DFT results

## tetragonal ZnTe in I-4m2, neutral vacancy on the Zn sublattice, 32-atom supercell at -1% (001) epitaxial strain
PBE results
average outward relaxation of the first-neighbor shell around the defect: -0.184 Å
largest host-atom relaxation distance: 0.185 Å